rock-salt AlP (Fm-3m)
functional: LDA
remark: doubtful
electronic density of states near the Fermi level (within about 0.4 eV): 0.304 states/eV per atom